Crystal & Space group & Theory & Mass per unit volume [g/cm^3] & Energy above the lowest-energy combination of other phases [meV atom⁻¹] & Cohesive energy per atom [eV per atom] & experiment \\
\hline
MgFe2O4 & R3m, no. 160 & r2SCAN meta-GGA & 4.50 & 54 & 5.23 & MgFe2O4 (spinel, Fd-3m): density 4.547 g/cm³ (X-ray) \\
Li2AgAuO4 & P42/mnm, no. 136 & r2SCAN meta-GGA & 6.85 & -2 & 3.56 & - \\